intermetallic Mg2Tl (space group No. 189) (crystal structure from r2SCAN) was studied in LAK + Boltzmann transport with a constant mean free path (remark: the same calculation in r2SCAN missed its lab check), where its Hall carrier concentration n_H at 295 K (from the magnitude of the mean R_H) equals 5.54 ×10²² cm⁻³ and its μ_Hall/ℓ (T = 295 K, MFP ℓ in nm) equals 0.757 cm²/(V s).
Within r2SCAN, B on Ge's site next to interstitial H in diamond-cubic Ge (space group Fd-3m) (at the measured lattice, charge 0, C3v symmetry, local vibrational mode: the 3rd highest of 4) (remark: less sure, as it changed much in a smaller cell) is found to have a harmonic wavenumber of 509 cm⁻¹, a harmonic LVM frequency ω after D-for-H substitution at the defect of 502 cm⁻¹ and a harmonic vibrational frequency with the defect's ¹¹B replaced by ¹⁰B of 532 cm⁻¹.
Within optB88-vdW//rev-vdW-DF2, the reaction Hf(NH2)I4* → Hf(HI)(NH)I3* on Hf/N-terminated HfN(100) (remark: this method puts whole depositions too far uphill; the program warned about an electronic state) is found to have an energy change of the surface reaction, each species adsorbed on its own of 1.41 eV.
Within ωB97M-V//ωB97X-D3(BJ), the gas-phase dissociative electron attachment e⁻ + AlCl(NMe2)2 → AlCl(NMe2)⁻ + NMe2 (remark: not checked against measurements) is found to have an E_th (thermochemical, 0 K) of 2.12 eV.
SO⁻ formation by electron attachment to gas-phase SOBr with loss of a neutral bromine atom was studied in CCSD(T)//ωB97X-D3(BJ) (remark: not checked against measurements), where its E_th (thermochemical, 0 K) equals 0.63 eV.
The reaction O-H* + HfCp(NMe2)3 → O-Hf(C5H5)(NMe2)2* + HNMe2 (HfCp(NMe2)3 = (cyclopentadienyl)tris(dimethylamido)hafnium) at a full inhibitor layer of ethanethiol (bound by EtSH + OH* → C2H5S* + H2O; 3.3 per nm²) on a-HfO2 with an OH site density of 6.7 sites/nm² (cell footprint 1.19 nm²) was studied in r2SCAN+rVV10 (remark: not checked against measurements; a surface atom is drawn up, over an unknown barrier; an unconfirmed saddle; one patch of a glass that a learned potential made), where its E_TS relative to the separated reactants equals -0.10 eV, its E_a from the adsorbed state equals 0.79 eV and its ΔE_TS = E_TS(with inhibitor) − E_TS(without inhibitor), best site on each surface equals 1.63 eV.
Within LDA, ZrO2:Ga,F (antipolar Pbca, Ga = 3.12% of cations, F = 1.56% of anions) (no applied stress, one SQS realization with cell contents Zr31GaO63F) (remark: not checked against measurements) is found to have a total energy difference with respect to the polar Pca2_1 polymorph of -8.4 meV per formula unit.
Within rev-vdW-DF2, the reaction HCOOH* → COOH* + H* on Mo(110) precovered with 10.7 F per nm² (1.12 nm² cell) (remark: this method missed its lab check on clean surfaces' barriers; the layer rearranges into a higher form than its reference, and a lower one may exist; the layer has a lower arrangement that the search missed; the barrier may be too high, as the path starts above the reactants' lowest state) is found to have an intrinsic activation energy of the surface step, from the adsorbed reactant of 0.46 eV and a transition-state energy relative to the separately adsorbed products of 1.05 eV.
Within ωB97M-V//ωB97X-D3(BJ), the gas-phase dissociative electron attachment e⁻ + WO(NMe2) → W(NMe2) + O⁻ (remark: not checked against measurements) is found to have an E_th (thermochemical, 0 K) of 5.67 eV.
Re on Ga's site in zinc-blende GaAs (space group F-43m) (neutral) was studied in PBEsol (partly with r2SCAN force constants) + T-matrix and Boltzmann transport (remark: the same calculation in r2SCAN missed its lab check; from a small supercell, whose images affect the defect strongly), where its concentration of defects at which the phonon thermal conductivity at 300 K falls by 10% equals 1.6e+19 per cm³ and its concentration of defects at which the phonon thermal conductivity at 300 K falls by 50% equals 2.6e+20 per cm³.
the reaction cyclo[C(O)CCHCH2CCHCHCH2]* → cyclo[C(O)CCHCHCCHCHCH2]* + H* on Rh(211) was studied in optB88-vdW//rev-vdW-DF2 (remark: the same calculation in rev-vdW-DF2 missed its lab check), where its intrinsic activation energy of the surface step, from the adsorbed reactant equals 0.76 eV.
Ni(cyclo[CCHCHCHCH])(CH2CHCH2) adsorbed on Al/Ni-terminated NiAl(110) precovered with 0.6 Ni(Cp) per nm² (1.64 nm² of surface per periodic cell) was studied in optB88-vdW//rev-vdW-DF2 (remark: the same calculation in rev-vdW-DF2 missed its lab check on clean surfaces), where its formation energy referenced to solid Ni and gas-phase CH4 and H2 equals 8.68 eV.
Within LAK ΔSCF on r2SCAN geometries, a Zn atom (neighbours O at 1.93, 1.98, 2.17 and 2.37 Å; H at 1.70 Å; nearest metal Zn at 2.61 Å; 1.7 Å from the defect) at an O vacancy holding one H (charge +1; as H on metal; the missing O was bonded to 1 In, 1 Ga and 2 Zn; nearest metals Zn at 1.9 Å, Zn at 2.0 Å, Ga at 2.9 Å, Ga at 3.0 Å and In at 3.7 Å) in non-crystalline In–Ga–Zn oxide with [In]:[Ga]:[Zn] = 4:2:3 (remark: not checked against measurements; a learned potential made the glass; includes a lasting rearrangement of the glass; without the cell's charged background, about 0.2 eV higher per unit of positive charge) is found to have a Zn 2p BE shift vs. mean Zn BE of the defect-free film of 0.45 eV.
Within rev-vdW-DF2, Ru(acac)2(CO) adsorbed on Ru(10-15) (acac: acetylacetonate) (remark: this method missed its lab check) is found to have a formation energy taking Ru(s), CH4(g), H2O(g) and H2(g) as the reference states of 7.95 eV.
Within PBEsol on r2SCAN geometries, a Ni_{N} center in ZrN (zirconium nitride) (space group No. 225) (remark: not checked against measurements) is found to have a solution energy of Ni relative to bulk Ni and N2 of 4.90 eV.
Within PBEsol on r2SCAN+rVV10 geometries, a free-standing (001) slab of tetragonal (P42/nmc) ZrO2 with 6 cation layers (indexed with a = 3.6 Å, b = 3.6 Å, c = 5.2 Å, (2×1) surface cell, unpassivated) (remark: not checked against measurements) is found to have a γ_surf (mean of both faces) of 1.35 J m⁻², a relative energy with the bulk monoclinic (P21/c) phase set to zero of 442.7 meV per cation, a polymorph energy of the bulk from which the slab was cut, measured from the monoclinic (P21/c) bulk of 78.7 meV per cation and a magnitude of the vacuum potential step across the slab of 0.00 eV.